First-principles data

evGW0@PBEsol gives HfZrSnS6 (Cm) (-1% biaxial strain in the (001) plane) a calculated VBM–CBM gap of 1.67 eV.
DFT (PBEsol) predicts that Al₄NP₃ (Amm2, #38) (remark: without LO-TO splitting) has a highest optical phonon frequency at Γ of 554 cm^-1.
DFT (r2SCAN) gives KBiZr2O6 (P4mm) a calculated direct gap Eg,dir of 3.549 eV.
DFT (PBEsol) gives RbTlSe (R3m, #160) a volume per atom of 36.2 Å³/atom.
DFT (r2SCAN) predicts that Ta₅Al (Cmmm, #65) has an a-axis lattice constant of 4.520 Å, a cell parameter along the b axis of 13.62 Å, a cell parameter along the c axis of 3.439 Å, a volumetric mass density of 14.62 g/cm³ and an average nearest-neighbour interatomic distance of 2.815 Å.
DFT (LDA) gives ZrIr₂In (Pmmm, #47) a density of electronic states g(E) within roughly 0.2 eV on either side of the Fermi level of 0.288 states/eV per atom and an average electron speed at the Fermi level of 6.667 10⁵ m/s.
hybrid DFT (HSE06) gives Nb2GaC MAX phase (P63/mmc) (+0.75% biaxial strain in the (0001) plane) a density of electronic states g(E) within roughly 0.2 eV on either side of the Fermi level of 0.351 states/eV per atom, a strain energy per atom of 1.608 meV per atom and an avg. in-plane stress (+ = tension) of 1.838 GPa.
rev-vdW-DF2 gives tetraarsenic triselenide (R-3m, #166) (uniaxial [1-100] strain of -0.75%) a lowest ω_opt(Γ) (< 0 if imaginary) of 36.57 cm^-1.